First-principles data

PET-MAD-S 1.6 (machine-learned potential) run on In2Bi (No. 187), (11-20) slab, 8.1-Å-thick slab finished: γ_surf = 0.3 J/m2
DFT-HSE06 run on MgSe, thin film exposing the (11-20) face, with a thickness of about 8 Å finished: EA = 3.1 eV
PBE+D3(BJ) run on VSSe (No. 186), arsenic replacing sulfur (As(S)), site fraction 1/8 (remark: doubtful) finished: net spin magnetization integrated over the cell = 0.796 μB
DFT-PBEsol run on WC-type ZrS (No. 187), (11-20) slab, 3.5-Å-thick slab finished: workfunction = 4.4 eV
optB88-vdW run on HfS3 (No. 11), 2D sheet, 2-layer slab finished: ionization potential = 6.0 eV
DFT-PBEsol run on WTiO4 (No. 14), (0 0 1) slab, 9.8-Å-thick slab finished: γ_surf = 1.0 J/m2
PBE+D3 run on Cd3HgTe4 (No. 215) finished: θ_D^el = 144.1 K
DFT-PBEsol run on C15 CsBi2, neutral missing bismuth atom (V(Bi)), simulation box of 24 atoms (remark: doubtful) finished: density of states within about 0.4 eV of the Fermi energy = 0.369 states/eV per atom
DFT-r2SCAN run on Ga5As4Sb (No. 8), neutral antimony-on-arsenic antisite defect (Sb(As)) (site 2 of 4), 30-atom host supercell, chemical potentials taken from the elemental phases (remark: doubtful: it includes the strain energy of another functional's geometry) finished: ΔE_f = 0.6 eV
DFT-HSE06 run on pyrite-type RuS2 (No. 205), bromine replacing sulfur (Br(S)), site fraction 1/16 (remark: doubtful: the moment doesn't fit the electron count, so bands are partly filled on this k-mesh) finished: theoretical maximum bandgap in the neighbourhood of the Fermi energy = 0.550 eV, theoretical energy of the lowest unoccupied state relative to the highest occupied state = 0.000 eV, net spin magnetization integrated over the cell = 0.750 μB, maximum site-projected spin moment = 0.292 μB [expt.: undoped RuS2 (Pa-3): band gap = 1.4 eV]
HSE06@PBE run on HgZnF4, thin film exposing the (100) face, t_film ≈ 10 Å, surface ∥ parent {110}_tet, Cl replacing the outermost F finished: theoretical minimum direct band gap = 2.015 eV
DFT-PBEsol run on CoFe (No. 65), (1 0 0) slab, 8.3-Å-thick slab finished: magnetic moment = 2.2 Bohr magnetons per atom